{"formula": "InGaZnO4 (amorphous, 6.9 surface OH per nm²)", "case": "Ga atom (in C2H7GaNO; bonded to O and N, and to 2 O of the surface) of the adsorbed product of the step O-Ga(NMe2)2* + H2O → O-Ga(NMe2)(OH)* + HNMe2 (earlier: Ga(NMe2)3 monomer binds at O-H and loses NMe2 as HNMe2), surface coverage 0.86 nm⁻²", "xc": "PBEsol ΔSCF on r2SCAN+rVV10 geometries", "remark": "not checked against measurements; one small patch, and a learned potential made the glass; the surface is metastable, as it has a lower form; the product may have lower forms", "core-level Ga 2p3/2 binding-energy shift (relative to Ga bonded to 3 N in gaseous Ga(NMe2)3) [eV]": -0.28}
{"formula": "monoclinic zirconium(IV) oxide", "sg": "P2_1/c, #14", "case": "La incorporated on the Zr sublattice (La_Zr)", "xc": "hybrid DFT (HSE06)", "remark": "less sure for a partly filled d or f shell; the host's gap may be too narrow; not checked against measurements", "charge-state transition level (+1/−1) referenced to the VBM [eV]": 1.06}
{"formula": "reaction Si2H6* → 2 SiH3* on Ni/Si-terminated NiSi(010) (axes b < a < c)", "xc": "harmonic transition-state theory on RPBE//rev-vdW-DF2", "log10 of the reactive sticking probability at 300 °C": -3.2}
{"formula": "mono-H-terminated Ge(100)-(2×1) (one H bonded to each dimer atom) following adsorption of 2.3 HCl per nm²", "case": "surface unit cell of 1.28 nm²", "xc": "r2SCAN+rVV10", "remark": "a rebuilt layer, which a real surface needn't reach; this method missed its lab check on level shifts", "shift of the vacuum level from the unmodified surface, relative to the potential deep in the slab [eV]": 0.63}
{"formula": "Si0.5Ge0.5(100), with OH on each dimer's Si and H on its Ge, on alternate sides of the row", "case": "loss peak (mostly the O-H stretch of OH bonded to Si) in the infrared difference spectrum (after less before, reacting groups only, field normal to the surface, 20 cm-1 line width) of the step O-H* + MoO2Cl2 → O-MoO2Cl* + HCl, 1.2 nm² cell", "xc": "r2SCAN+rVV10", "remark": "not checked against measurements; one random arrangement of the alloy; the product may have lower forms", "loss of infrared intensity per cell, expressed as that of a single line of equal height [km/mol]": 44}
{"formula": "adlayer of vtms on Al/Cu-terminated θ-CuAl2(101)", "case": "1.41 nm² cell, vtms: vinyltrimethylsilane, SiC5H12", "xc": "r2SCAN+rVV10//rev-vdW-DF2", "remark": "not checked against measurements; a forced packing, past saturation", "mean adsorption energy (per adsorbate, negative for favorable adsorption) at a surface density of 3.6 nm⁻² [eV]": -0.65}
{"formula": "a-InGaZnO (In:Ga:Zn = 3:1:1)", "case": "O atom (bonded to 3 In and 1 Ga; 2.81 Å from the defect) at an O vacancy holding one H (charge +1; as H on metal; the missing O was bonded to 4 In; nearest metals In at 2.1 Å, In at 2.2 Å, In at 2.6 Å, In at 2.6 Å and In at 3.7 Å)", "xc": "HSE06 on r2SCAN geometries", "remark": "such values missed their lab check; a learned potential made the glass", "¹⁷O C_Q [MHz]": -2.99}
{"formula": "the aqueous cleavage of the Si-H bond of Si(OSiH3)(SiH3)2-H (a cluster model of silicon's native oxide) by water (helped by NH3)", "case": "3 further explicit waters, etchant at 1 mol/L, associative path", "xc": "ωB97M-V/SMD//B3LYP-D4", "remark": "this method missed its lab check", "electronic energy of the reactant complex relative to the isolated reactants [kJ mol⁻¹]": -29.2, "electronic energy change from the isolated reactants to the first TS (silicon–oxygen bond formation and hydrogen transfer) [kJ mol⁻¹]": -8.8, "electronic energy of the adduct intermediate relative to the separated reactants [kJ mol⁻¹]": -31.4, "electronic energy change from the separated reactants to the second transition state, in which the Si–H bond is cleaved and H is transferred [kJ mol⁻¹]": 10.0, "electronic energy of the exit-channel complex relative to the separated-reactant asymptote [kJ mol⁻¹]": -93.2}
{"formula": "gaseous Mg(NHMe)(NEtMe)⁺", "case": "doublet, cation of: (ethylmethylamido)(methylamido)magnesium", "xc": "ωB97X-D3(BJ)", "energy of zero-point vibrations [eV]": 4.426}
{"formula": "Ru at the Σ11 (332)[1-10] symmetric tilt grain boundary in bcc Mo", "case": "substituting for Mo, 4.3 solute atoms per nm²", "xc": "r2SCAN + Landauer transport", "remark": "this method missed its lab check on pure metals' clean boundaries; the functionals differ widely on the added resistance; may not be converged", "RA_doped − RA_clean [fΩ m²]": -0.065, "AR [fΩ m²]": 0.849, "average electron reflection coefficient [%]": 50.5, "area-normalised Landauer conductance, G/A [×10¹⁵ S/m²]": 0.5952}
{"formula": "bare NiAl(110)", "case": "ordered monolayer of the thiol C12H23F3S (R-SH → RS* + ½ H2, R = 12,12,12-trifluorododecyl), 4.33 molecules per nm², 1 per cell", "xc": "optB88-vdW on rev-vdW-DF2 geometries", "remark": "not checked against measurements", "reaction energy per molecule relative to the uncoated surface and gas-phase molecules (negative = favorable) [eV]": -2.47}
{"formula": "bare TiN(100)", "case": "one impact of a neutral 50 eV Ar atom, incident at 75° from the normal, on a line that passes 1.24 Å from N at the top and 1.97 Å from Ti 0.2 Å below the top, slab at 0 K, depths below the host's highest atom, negative above it", "xc": "r2SCAN molecular dynamics", "remark": "one trajectory, not a mean", "projectile depth at 25.9 fs [Å]": -3.13, "projectile depth at 30.1 fs [Å]": -2.96, "projectile depth at 59.6 fs [Å]": -1.91, "projectile depth at 70 fs [Å]": -1.75, "projectile depth at 86 fs [Å]": -1.91, "projectile depth at 121.9 fs [Å]": -3.11}
{"formula": "the reaction ScCp2Cl* → ScCpCl* + (Cp)* on Al/Sc-terminated Al3Sc(111) precovered with 5.4 C2H5 per nm²", "case": "2.03 nm² cell", "xc": "harmonic transition-state theory on RPBE//rev-vdW-DF2", "remark": "the layer rearranges into a higher form than its reference, and a lower one may exist; may be too fast, as any rise to the separated fragments isn't counted; DFT didn't follow the whole path", "log10 of the probability of reaction per impinging gas molecule at 300 °C, provided the layer does not block it": -41.8}
{"formula": "amorphous Si3N4 surface terminated with 4.3 NH2 and 4.3 NH per nm²", "case": "etch step (*N)3SiF + HF(g) → (*N)2SiF2 + *NH (HF breaking the Si-N back bond, with a neighbouring group of the surface as the proton's relay), at the Si atom initially bonded to one F (1.61 Å) and three N (1.74, 1.74, 1.75 Å), 1.74 Å bond cleaved, 1.16 nm² surface cell", "xc": "RPBE//r2SCAN+rVV10", "remark": "r2SCAN+rVV10 missed its lab check on barriers; a higher saddle may lie on the way; a proton is already shared or passed in the adsorbed state; its edge-sharing tetrahedra may be unusually reactive; one patch of a glass that a learned potential made; one site of one small amorphous model; the saddle covers only a later part of the step; the surface is metastable, as it has a lower form", "barrier height ΔE‡ above the adsorbed pre-reaction complex [eV]": 2.06}
{"formula": "MgZnO2 (Pmc21) with 6.25% of the Mg sites occupied by W (1.3×10²¹ cm⁻³)", "case": "long-range-ordered alloy, q = 0 dopant with periodic images, r2SCAN lattice of the undoped host, site point group m, no SOC", "xc": "TASK on r2SCAN geometries", "remark": "not checked against measurements; another form is close in energy, and other methods may prefer it", "calculated mean energy of the minority-spin W d level in the gap (above the valence band edge) [eV]": 3.17, "calculated bottom of the minority-spin W d level in the gap (above the valence band edge) [eV]": 3.11, "calculated top of the minority-spin W d level in the gap (above the valence band edge) [eV]": 3.23, "filling of the minority-spin W d level in the gap [%]": 100, "share on W of the minority-spin W d level in the gap [%]": 27}
{"formula": "hydroxylated m-HfO2(001) slab with 7.6 bridge-bonded OH per nm² of surface", "case": "surface Hf atom (bonded to 6 O, and to O of the adsorbate; 1.1 Å below the adsorbate-free surface's top heavy atom) beside intact adsorbed acetic acid, surface coverage 0.95 nm⁻²", "xc": "PBEsol ΔSCF on r2SCAN+rVV10 geometries", "remark": "its lab check passed, but had no case like this; at best metastable, as a reacted form is lower; less sure for a transition metal in a compound", "Hf 4f7/2 BE shift from the substrate signal [eV]": 0.07}